Simulation summary

Compound & System & Theory & Remark & log10(k∞,max/s⁻¹) at 200 °C & log10(k∞,max/s⁻¹) at 300 °C & log10(k∞,max/s⁻¹) at 400 °C \\
\hline
gas-phase reaction Sc(SiH3)3 → Sc(SiH3)2 + SiH3 & - & a collision-limit estimate on ωB97M(2)//PBE0-D3(BJ) & not checked against measurements & -6.4 & -2.3 & 0.5 \\
gas-phase reaction ZnH(CF3) → Zn(CF3) + H & - & a collision-limit estimate on ωB97M-V//PBE0-D3(BJ) & not checked against measurements & -20.0 & -13.6 & -9.1 \\
gas-phase reaction HfCl3(NC4H8) → HfCl3 + NC4H8 & NC4H8: pyrrolidino & a collision-limit estimate on CCSD(T)//PBE0-D3(BJ) & not checked against measurements & -26.0 & -18.2 & -12.6 \\
the gas-phase reaction InF2(OH) → InF2 + OH & - & a collision-limit estimate on CCSD(T)//PBE0-D3(BJ) & not checked against measurements & -19.8 & -13.3 & -8.8 \\
gas-phase reaction Cr(CO)3 → Cr(CO)2 + CO & - & a collision-limit estimate on ωB97M-V//PBE0-D3(BJ) & not checked against measurements; a ground state's spin is unsure & 4.0 & 6.2 & 7.7 \\
gas-phase reaction CF3Cl → CF3 + Cl & - & a collision-limit estimate on PBE0-D3(BJ) & not checked against measurements & -21.6 & -14.9 & -10.1 \\
gas-phase reaction TiCp(OEt)3 → TiCp(OEt)2 + OEt & - & a collision-limit estimate on ωB97M(2)//PBE0-D3(BJ) & not checked against measurements & -18.8 & -11.9 & -7.0 \\
gas-phase reaction Zr(vinyl)(NMe2)3 → Zr(NMe2)3 + vinyl & - & a collision-limit estimate on ωB97M-V//PBE0-D3(BJ) & not checked against measurements & -20.1 & -13.3 & -8.6 \\
gas-phase reaction Se(NEt2)2 → Se(NEt2) + NEt2 & - & a collision-limit estimate on r2SCAN-D4//PBE0-D3(BJ) & not checked against measurements & 4.6 & 7.3 & 9.2 \\
gas-phase reaction AlCl(OH)2 → AlCl(OH) + OH & - & a collision-limit estimate on ωB97M-V//PBE0-D3(BJ) & not checked against measurements & -41.2 & -30.9 & -23.6 \\
gas-phase reaction Sc(OEt)3 → Sc(OEt)2 + OEt & - & a collision-limit estimate on PBE0-D3(BJ) & not checked against measurements & -31.0 & -22.3 & -16.2 \\
gas-phase reaction W(NtBu)2(OEt)2 → W(NtBu)2(OEt) + OEt & - & a collision-limit estimate on ωB97M(2)//PBE0-D3(BJ) & not checked against measurements & -25.7 & -17.4 & -11.5 \\
gas-phase reaction InMe(OMe)2 → In(OMe)2 + Me & - & a collision-limit estimate on CCSD(T)//PBE0-D3(BJ) & not checked against measurements & -11.5 & -6.4 & -2.9 \\
gas-phase reaction Ni(iPrCp)2 → Ni(iPrCp) + iPrCp & - & a collision-limit estimate on r2SCAN-D4//PBE0-D3(BJ) & not checked against measurements & -20.4 & -13.1 & -8.1 \\
gas-phase reaction TiCl2(OiPr)2 → TiCl2(OiPr) + OiPr & - & a collision-limit estimate on CCSD(T)//PBE0-D3(BJ) & not checked against measurements & -25.9 & -17.8 & -12.1 \\
gas-phase reaction GeMeCl3 → GeMeCl2 + Cl & - & a collision-limit estimate on ωB97M-V//PBE0-D3(BJ) & not checked against measurements & -25.5 & -18.0 & -12.7 \\